compound & space group & system & theory & result \\
\hline
Ni$_{2}$Si & Pnma & randomly distributed Ni vacancies, 18% of Ni sites, equivalent to 12.0 per 100 total lattice sites & DFT-PBEsol & closest Si···Si contact 2.51 angstrom; minimum Si–Ni nearest-neighbor distance 2.18 angstrom; closest Ni···Ni contact 2.39 angstrom \\
RuSi & Pm$\bar{3}$m & random distribution of Ru on the Si sublattice, 6% of Si sites, equivalent to 2.8 per 100 total lattice sites & DFT-PBEsol & closest Si···Si contact 2.74 angstrom; minimum Si–Ru nearest-neighbor distance 2.31 angstrom; closest Ru···Ru contact 2.44 angstrom \\